DFT results

DFT-PBEsol run on diffusion of the pair of substitutional C and a vacancy on N sites along the Σ5 (310)[001] symmetric tilt grain boundary in rock-salt TiN (remark: not checked against measurements) finished: segregation energy relative to the same defect in bulk TiN (negative = favourable) = -0.47 eV